DFT results

formula & symmetry & functional & net magnetization [μB/atom] \\
\hline
CsCd$_2$Sb$_2$ & #139 & r2SCAN+rVV10 & 0.00 \\